1. monoclinic ordered Sn0.5Ge0.5O (Pc, #7): LDA (remark: doubtful: it includes the strain energy of another functional's geometry) ΔH_mix relative to GeO (Pca21) and SnO (Pca21) -8.542 meV per atom
2. Fr2GeP2 (Ibam), neutral P vacancy, 30-atom cell: HSE06 mean radial displacement of the defect's first coordination shell (positive outward) -0.042 Å, max. displacement of host atoms 0.281 Å
3. tetragonal Cs2CuMnCl6 (I4/mmm, #139): PBEsol+SOC maximum local spin moment 3.990 μ_B, maximum absolute site-resolved orbital moment m_orb 0.017 μ_B
4. Cs2V5O13 (I4mm): PBEsol+DMFT max. long-lived d moment (PM state) 0.828 μ_B, largest instantaneous d-shell magnetic moment 1.611 μ_B
5. trigonal Nb4V2Mo3 (P-3m1, #164): PET-OMat-S (machine-learned potential) frequency of the lowest Γ-point optical mode (negative values denote imaginary frequencies) 109.3 cm-1
6. tetragonal LaAgF4 (P4/mmm, #123), (101) facet, 6.6 Å thick film: vdW-DF-cx E_vac − E_VBM 6.25 eV
7. 1T-Ta2CS2 (P-3m1), sheet, 2 layers: r²SCAN+D3(BJ) WF 5.50 eV
8. Mg3SSe2 (Immm), (100) surface, 3.8 Å film: LDA electron affinity (EA) 3.75 eV
9. cubic Fe3Sn (Fm-3m, #225): PBEsol B0 172 GPa
10. orthorhombic Ba2AuCu (Amm2, #38), (110) facet, 9.7 Å thick film: PBEsol density of states within about 0.2 eV of the Fermi energy 0.759 states/eV per atom
11. tetragonal HfZrMoZn (P4mm, #99): GAM density of states within about 0.4 eV of the Fermi energy 0.898 states/eV per atom
12. CsCl-type LaAg (Pm-3m, #221), (110) facet, 10.6 Å thick film: HSE06 density of states within about 0.2 eV of the Fermi energy 0.803 states/eV per atom